{"compound": "Pca2_1 Hf0.5Zr0.5O2:Si with 6.25% Si on the cation sublattice and 1.56% uncompensated O vacancies on the O sublattice", "system": "stress-free, one quasi-random Hf15Zr15Si2O63 cell", "method": "HSE06 on r2SCAN+rVV10 geometries", "remark": "not checked against measurements", "calculated band gap (counting any defect levels) [eV]": 3.69}
{"compound": "α-PbO2-phase TiO2 with 1 W on the Ti sublattice and 2 N on the O sublattice per 16-f.u. supercell", "system": "lowest arrangement found, stress-free, space group C2", "method": "HSE06 on r2SCAN+rVV10 geometries", "remark": "not checked against measurements; the α-PbO2-type cell's phonons weren't tested", "calculated band gap [eV]": 3.31}
{"compound": "bilayer of H-MoSTe (S-Mo-Te from the bottom) in AbA CaC stacking", "system": "sites lettered from the bottom, anions in capitals", "method": "HSE06 on r2SCAN+rVV10 geometries", "remark": "not checked against measurements; rough, as the gap is nearly or fully closed", "calculated band gap [eV]": 0.06}
{"compound": "wurtzite Zn0.67Mg0.33O with Ge on 4.17% of the cation sites and compensating vacancies on 4.17% of the cation sites", "system": "stress-free, one quasi-random Zn28Mg16Ge2O48 cell", "method": "HSE06 on r2SCAN+rVV10 geometries", "remark": "this method missed its lab check", "calculated band gap (counting any defect levels) [eV]": 2.86}
{"compound": "antiparallel CdCl2/HfSe2 heterobilayer with AbC AcB stacking (CdCl2 on top)", "system": "sites lettered from the bottom, anions in capitals, strained to a common lattice", "method": "HSE06 on r2SCAN+rVV10 geometries", "remark": "not checked against measurements", "calculated band gap [eV]": 1.36}
{"compound": "zinc blende BeO", "system": "stress-free", "method": "HSE06 on r2SCAN+rVV10 geometries", "remark": "this method missed its lab check", "calculated band gap [eV]": 8.68}
{"compound": "rock salt GaN with Li on 8.33% of the cation sites and Zr on 16.7% of the cation sites", "system": "stress-free, one quasi-random Ga36Zr8Li4N48 cell", "method": "HSE06 on r2SCAN+rVV10 geometries", "remark": "this method missed its lab check", "calculated band gap (counting any defect levels) [eV]": 2.74}
{"compound": "tetragonal (P42/nmc) Hf0.5Zr0.5O2 with Ho on 12.5% of the cation sites and compensating vacancies on 3.12% of the O sites", "system": "stress-free, one quasi-random Hf14Zr14Ho4O62 cell", "method": "r2SCAN", "remark": "not checked against measurements; 4f levels left out", "calculated band gap (counting any defect levels) [eV]": 4.46}
{"compound": "perovskite-phase BaZrO3 with Zn occupying 1 of the Ba sites in 8 formula units", "system": "stress-free, space group P1", "method": "DD-PBE0 on r2SCAN+rVV10 geometries", "remark": "not checked against measurements", "calculated band gap [eV]": 5.24}
{"compound": "Pca2₁ Hf0.5Zr0.5O2", "system": "(011) film at +2% biaxial strain, one quasi-random Hf16Zr16O64 cell, uniform polarization reversal with the polar and spacer layers swapping roles", "method": "HSE06 on r2SCAN+rVV10 geometries", "calculated band gap (at the transition state) [eV]": 5.99}
{"compound": "wz-AlN alloyed with P at an anion fraction of 2.08%", "system": "stress-free, Al48PN47 cell", "method": "HSE06 on r2SCAN+rVV10 geometries", "remark": "this method missed its lab check", "calculated band gap (counting any defect levels) [eV]": 4.73}
{"compound": "Ho-doped m-ZrO2 (P21/c), 6.25 cat% Ho, with 1.56% compensating O vacancies", "system": "stress-free, one quasi-random Zr30Ho2O63 cell", "method": "r2SCAN+rVV10", "remark": "not checked against measurements; 4f levels left out", "calculated band gap (counting any defect levels) [eV]": 4.01}
{"compound": "perovskite BaTiO3:Ca,Hf (2 Ca_Ba + 2 Hf_Ti per 8 f.u.)", "system": "one quasi-random cell, stress-free, space group Cm", "method": "DD-PBE0 on r2SCAN+rVV10 geometries", "remark": "not checked against measurements", "calculated band gap [eV]": 4.12}
{"compound": "ZrO2:Sc (Pca2₁, 12.5% cation-site substitution, 3.12% of O sites vacant for charge balance)", "system": "(111) film at 0% biaxial strain, one quasi-random Zr28Sc4O62 cell, uniform polarization reversal with oxygen crossing the cation planes, through Pbcm", "method": "HSE06 on r2SCAN+rVV10 geometries", "remark": "the polar phase is strongly distorted", "calculated band gap (at the transition state) [eV]": 4.64}
{"compound": "(La, P) co-doped monoclinic Hf0.5Zr0.5O2 (P21/c) with 9.38% La and 9.38% P on the cation sites", "system": "stress-free, one quasi-random Hf13Zr13La3P3O64 cell", "method": "HSE06", "remark": "not checked against measurements", "calculated band gap (counting any defect levels) [eV]": 5.29}
{"compound": "perovskite BaTiO3 with 1 substitutional Ga_Ti and 1 interstitial H in 8 formula units", "system": "lowest arrangement found, stress-free, space group P1", "method": "HSE06 on r2SCAN+rVV10 geometries", "remark": "not checked against measurements", "calculated band gap [eV]": 3.65}
{"compound": "GaN with 33.3% cation-site Lu doping in the layered-hexagonal (h-BN-type) phase, layers held planar", "system": "clamped to the wurtzite phase's (0001) plane at -3% biaxial strain, one quasi-random Ga32Lu16N48 cell", "method": "PBEsol", "remark": "the same calculation in HSE06 missed its lab check", "calculated band gap (counting any defect levels) [eV]": 1.13}
{"compound": "ZnS with 4.17% cation-site Mg doping in the layered-hexagonal (h-BN-type) phase, layers held planar", "system": "stress-free, one quasi-random Zn46Mg2S48 cell", "method": "HSE06 on r2SCAN+rVV10 geometries", "remark": "this method missed its lab check", "calculated band gap (counting any defect levels) [eV]": 2.63}
{"compound": "zinc blende Al0.67Sc0.33N co-doped with 8.33% Ca and 8.33% Ti on the cation sites", "system": "stress-free, one quasi-random Al24Sc16Ti4Ca4N48 cell", "method": "PBEsol", "remark": "the same calculation in HSE06 missed its lab check", "calculated band gap (counting any defect levels) [eV]": 1.84}
{"compound": "zinc blende GaN co-doped with 12.5% Be and 12.5% Ge on the cation sites", "system": "stress-free, one quasi-random Ga36Be6Ge6N48 cell", "method": "PBEsol", "remark": "the same calculation in HSE06 missed its lab check", "calculated band gap (counting any defect levels) [eV]": 1.82}
{"compound": "polar orthorhombic (Pca21) HfO2 with Ce on 6.25% of the cation sites", "system": "clamped to the polar phase's (001) plane at +3% biaxial strain, in its own lowest orientation, one quasi-random Hf30Ce2O64 cell", "method": "HSE06 on r2SCAN+rVV10 geometries", "remark": "not checked against measurements", "calculated band gap (counting any defect levels) [eV]": 3.89}
{"compound": "wurtzite Zn0.67Mg0.33O with Ce on 2.08% of the cation sites and compensating vacancies on 2.08% of the cation sites", "system": "stress-free, one quasi-random Zn30Mg16CeO48 cell, lowest unconstrained path found for polarization reversal in 48 formula units", "method": "HSE06 on r2SCAN+rVV10 geometries", "calculated band gap (at the transition state) [eV]": 2.88}
{"compound": "polar orthorhombic (Pca21) HfO2 with In on 6.25% of the cation sites and compensating vacancies on 1.56% of the O sites", "system": "(001) film at -2% biaxial strain, one quasi-random Hf30In2O63 cell, lowest unconstrained path found for polarization reversal in 32 formula units", "method": "HSE06 on r2SCAN+rVV10 geometries", "calculated band gap (at the transition state) [eV]": 5.49}
{"compound": "B1-phase AlN with Li occupying 8.33% and V occupying 8.33% of cation sites", "system": "stress-free, one quasi-random Al40Li4V4N48 cell", "method": "HSE06 on r2SCAN+rVV10 geometries", "remark": "this method missed its lab check", "calculated band gap (counting any defect levels) [eV]": 1.57}
{"compound": "tetragonal (P42/nmc) HfO2 with Ba on 6.25% of the cation sites and Ta on 12.5% of the cation sites", "system": "stress-free, one quasi-random Hf26Ta4Ba2O64 cell", "method": "HSE06", "remark": "not checked against measurements; the tetragonal cell is distorted, and is tetragonal only on average", "calculated band gap (counting any defect levels) [eV]": 5.02}
{"compound": "Y/W-codoped ZrO2 in the antipolar Pbca phase, 6.25 cation% Y and 3.12 cation% W", "system": "stress-free, one quasi-random Zr29Y2WO64 cell", "method": "HSE06 on r2SCAN+rVV10 geometries", "remark": "not checked against measurements", "calculated band gap (counting any defect levels) [eV]": 4.07}
{"compound": "parallel-stacked bilayer WSi2N4 (AbBcBbA BcCaCcB)", "system": "under a vertical pressure of 1 GPa, sites lettered from the bottom, anions in capitals", "method": "rev-vdW-DF2", "remark": "not checked against measurements", "calculated band gap [eV]": 1.88}
{"compound": "Be-Ge co-doped wurtzite AlN with 25% Be and 25% Ge on the cation sites", "system": "stress-free, one quasi-random Al24Be12Ge12N48 cell, uniform polarization reversal through the layered hexagonal structure", "method": "HSE06 on r2SCAN+rVV10 geometries", "calculated band gap (at the transition state) [eV]": 2.32}
{"compound": "Ruddlesden-Popper Sr4Ti3O10 with 1 La for Sr and 1 Sc for Ti in 2 formula units", "system": "lowest arrangement found, stress-free, space group P1", "method": "HSE06 on r2SCAN+rVV10 geometries", "remark": "not checked against measurements; the Ruddlesden-Popper cell can't hold tilts that may lower it", "calculated band gap [eV]": 3.49}
{"compound": "ZrO2:Zn (Pca2₁, 3.12% cation-site substitution, 1.56% of O sites vacant for charge balance)", "system": "(001) film at -2% biaxial strain, one quasi-random Zr31ZnO63 cell", "method": "HSE06 on r2SCAN+rVV10 geometries", "remark": "not checked against measurements", "calculated band gap (counting any defect levels) [eV]": 5.08}
{"compound": "rs-Al0.67Sc0.33N doped with 4.17 cation% Si and 4.17 anion% C", "system": "stress-free, one quasi-random Al30Sc16Si2C2N46 cell", "method": "r2SCAN+rVV10", "remark": "the same calculation in HSE06 missed its lab check", "calculated band gap (counting any defect levels) [eV]": 1.60}
{"compound": "bilayer of GaSe-type GaInTe2 (Te-In-Ga-Te from the bottom) on GaSe-type GaInTe2 (Te-Ga-In-Te from the bottom) in AbbA CbbC stacking", "system": "sites lettered from the bottom, anions in capitals", "method": "optB86b-vdW", "remark": "not checked against measurements", "calculated band gap [eV]": 0.84}